DFT results

According to RPBE ΔSCF on r2SCAN+rVV10 geometries, a surface Ru atom (bonded to 9 Ru, and to W of the adsorbate; level with the adsorbate-free surface's top heavy atom; one of 2 alike) beside the adsorbed product of the step W(CO)5* → W(CO)4* + CO* (earlier: W(CO)6 dissociates at its bond to CO) on pristine ruthenium (0001) substrate (0.99 nm⁻² coverage) (remark: its lab check passed, but had no case like this; the product may have lower forms) has a core-level Ru 3d5/2 binding energy (from the Fermi level, calibrated to one measured line) of 279.58 eV and a core-level Ru 3d5/2 binding-energy shift (relative to the substrate's own line) of -0.41 eV.
According to RPBE ΔSCF on r2SCAN+rVV10 geometries, a surface Ru atom (bonded to H, 6 Al and 4 Ru; 0.1 Å above the adsorbate-free surface's top heavy atom) beside intact adsorbed SiMe4 on bare RuAl(110) (coverage 1.00 per nm²) (remark: its lab check passed, but had no case like this; its calibration, in a metal, may not carry over) has a core-level Ru 3d5/2 binding energy (from the Fermi level, calibrated to one measured line) of 278.63 eV.